pristine Cu(111), surface Cu atom (bonded to 9 Cu, and to N of the adsorbate; 0.2 Å above the adsorbate-free surface's top heavy atom; one of 2 alike) beside intact adsorbed SiMe2(NMe2)2, coverage 1.14 per nm²
functional: r2SCAN+rVV10
shortest bond length Cu-Cu: 2.54 Å
longest bond length Cu-Cu: 2.64 Å
bond length Cu-N (to the adsorbate): 2.32 Å